Calculated properties

- MnFeGe (P-62m): r2SCAN volume 13.1 Å³ per atom
- BeCN2 (I-42d): GW (G0W0@r2SCAN) theoretical band gap 7.27 eV
- Rb2NdSmS4 (P2/m): r2SCAN+rVV10 shifted to the HSE06 gap refractive index at long wavelengths 2.16, electronic permittivity 4.67, refractive index at 589 nm 2.27, birefringence at long wavelengths 0.103, birefringence at 589 nm 0.132, Abbe number 14
- C19H14FeNO3Re (P-1): r2SCAN+rVV10 quadrupole coupling size (Re) 490 MHz, highest NQR line (Re) 144 MHz, field gradient Vzz (Fe) 11.8 ×10²¹ V/m², field gradient's asymmetry (Fe) 0.11